DFT results

## trigonal BaPtV$_{2}$O$_{8}$ in #147
r2SCAN shifted to the HSE06 gap results
static refractive index n(0): 2.17
electronic part of the relative permittivity (ε$_{el}$): 4.69
n at 589 nm: 2.26
long-wavelength refractive-index anisotropy: 0.012
Δn at 589 nm: 0.040
Abbe coefficient: 17

## monoclinic Sr$_{2}$AgSi in #11
r²SCAN results
electric field gradient (EFG) V$_{zz}$ at silver nuclei: 17.5 ×10²¹ V/m²
η of the EFG at Ag: 0.91
electric field gradient (EFG) V$_{zz}$ at silicon nuclei: 1.69 ×10²¹ V/m²
η of the EFG at Si: 0.62